Computed values

1. La2Au2SnGe in No. 156: r2SCAN shear modulus G 37.0 GPa, Young modulus 95.7 GPa, Poisson ratio 0.29, density ρ 9.45 g/cc, bulk modulus −V(∂P/∂V) 71.0 GPa, Ranganathan–Ostoja-Starzewski anisotropy index 0.68